DFT results

TaSi2 (P6222), Ru on Ta's site, rich limits set by the pure elements or spontaneous vacancies, ignoring other compounds; r2SCAN meta-GGA (remark: not checked against measurements); Ru impurity formation energy in the Ta-rich limit, referenced to bulk Ru: 0.77 eV; Ru impurity formation energy in the Si-rich limit, referenced to bulk Ru: -0.61 eV
PtAl₂ (platinum dialuminide) (No. 225), F at a vacancy trap on the Al sublattice, F coordinated by 2 Al, one Pt displaced from its lattice site onto the Al sublattice, vacancy formation energy included, F from HF releasing H₂, elemental Al reference; RPBE on rescaled r²SCAN geometries (remark: not checked against measurements); dissolution energy neglecting zero-point vibrations: 2.55 eV; solution energy including r2SCAN zero-point energy: 2.49 eV
Ga_i in amorphous Ti₄₂C₁₇N₄₁, starting positions at the largest voids, after relaxation, mean over sites; RPBE on r²SCAN geometries (remark: not checked against measurements; a learned potential made the glass); formation energy with μ_Ga = E(bulk Ga): 0.96 eV
an extra Mo atom in organosilicate glass (SiCOH) with one methyl group to each Si, charge 0, mean over cells' lowest sites; PBEsol on r²SCAN geometries (remark: not checked against measurements; the glass is a bond-switching model); formation energy with μ_Mo = E(bulk Mo): 5.65 eV; E_sol (ref. free Mo atom): -1.47 eV
TiC (Fm-3m), interstitial Pt; r2SCAN meta-GGA (remark: not checked against measurements; it pushes an atom of C off its site); heat of solution of Pt from bulk platinum: 6.93 eV
WN (Pm-3m), Ru on N's site; PBEsol on r²SCAN geometries (remark: not checked against measurements); defect formation energy of dissolved Ru, chemical potentials set by bulk Ru and N₂: 2.84 eV
an extra In atom in porous organosilicate glass (SiCOH) with two methyl groups to three Si, charge +2, Fermi level at mid-gap, mean over cells' lowest sites; HSE06 on r²SCAN geometries (remark: not checked against measurements; the glass is a bond-switching model); E_sol (ref. free In atom): 1.95 eV
Li_i in amorphous Na₂Si₂O₅, net charge +1, Fermi energy at midgap, cell average over ground-state sites; r2SCAN meta-GGA (remark: not checked against measurements; a learned potential made the glass); formation energy with μ_Li = E(bulk Li): -2.22 eV; E_sol (ref. free Li atom): -3.80 eV
a-Si:H with 10 at.% H (H₁₂Si₁₀₈ model), one Ne atom, at the minimum-energy site of one simulation cell, centre 2.47 Å from the closest atom of the guest-free glass, closest contact Ne···H = 2.41 Å; PBE0-D3(BJ) on r²SCAN+rVV10 geometries (remark: not checked against measurements; a learned potential made the glass; bonds of the glass change); solution energy E_sol (gas-phase reference, negative = bound): 0.35 eV
OsAl (No. 221), N at a vacancy trap on the Al sublattice, N coordination: 2 Al + 3 Os, one Os shifted from Os site to Al site, includes vacancy creation, reference states: gaseous N₂ for N, pure element for removed Al; r²SCAN+rVV10 on rescaled r²SCAN geometries (remark: not checked against measurements); dissolution energy neglecting zero-point vibrations: 3.42 eV; solution energy including r2SCAN zero-point energy: 3.45 eV
OSG (SiCOH) with one methyl group per three Si atoms (modeled as Si₃₀C₁₀O₅₅H₃₀), one H2O molecule, at the minimum-energy site of one simulation cell, centre 2.31 Å from the closest atom of the guest-free glass, closest contact H···O = 1.99 Å; r²SCAN+rVV10 (remark: not checked against measurements; the glass is a bond-switching model); solution energy E_sol (gas-phase reference, negative = bound): -0.47 eV; ZPE term in the dissolution energy: 0.08 eV
Ta₂N (ditantalum nitride) (No. 162), Cu at the Ta position (CuTa), Δμi ≤ 0 and vacancy E_f ≥ 0 as the only bounds on the rich limits, no limits from other compounds; RPBE on r²SCAN geometries (remark: not checked against measurements); Cu impurity formation energy in the Ta-rich limit, referenced to bulk Cu: 2.30 eV; Cu impurity formation energy in the N-rich limit, referenced to bulk Cu: 1.13 eV
hydrogen-free silicon oxycarbide glass with 9 atomic percent carbon (simulated as Si₄₂C₁₀O₆₄), one CH4 molecule, at the minimum-energy site of one simulation cell, centre 3.49 Å from the closest atom of the guest-free glass, closest contact H···O = 2.76 Å; PBE0-D3(BJ) on r²SCAN+rVV10 geometries (remark: not checked against measurements; the glass is a bond-switching model); solution energy E_sol (gas-phase reference, negative = bound): -0.39 eV
Ta4N3 (I4/mmm), Ru on N's site, an ordered alloy, the lowest of the inequivalent sites, rich limits set by the pure elements or spontaneous vacancies, ignoring other compounds; r2SCAN meta-GGA (remark: not checked against measurements); Ru impurity formation energy in the Ta-rich limit, referenced to bulk Ru: 5.83 eV; Ru impurity formation energy in the N-rich limit, referenced to bulk Ru: 6.20 eV
Mo2N (I41/amd), Cu on N's site, rich limits set by the pure elements or spontaneous vacancies, ignoring other compounds; optB86b-vdW on r²SCAN geometries (remark: not checked against measurements; the host's order may not be its lowest; the perfect host can distort, which makes this less sure); Cu impurity formation energy in the Mo-rich limit, referenced to bulk Cu: 4.12 eV; Cu impurity formation energy in the N-rich limit, referenced to bulk Cu: 4.62 eV
NiAl (nickel monoaluminide) (No. 221), C at a vacancy trap on the Ni sublattice, vacancy creation plus C insertion beside 1 Ni and 4 Al, CH₄ dissociating to supply C and give off H₂, removed Ni at the pure element's chemical potential; RPBE on rescaled r²SCAN geometries (remark: not checked against measurements); dissolution energy neglecting zero-point vibrations: 4.98 eV; solution energy including r2SCAN zero-point energy: 4.43 eV